compound, symmetry, case, method, remark, migration barrier (along [001]) [eV], upper bound on the migration barrier (in all three dimensions) [eV], top of the highest hop in which the guest moves (above the lowest guest-vacancy pair) [eV]
VN, "P-6m2, #187", "vacancy-mediated migration of Os, on V's site, paired with a vacancy of V", optB86b-vdW on r²SCAN geometries, not checked against measurements; activation energies built on it missed their lab check, 3.00, 3.96, 2.05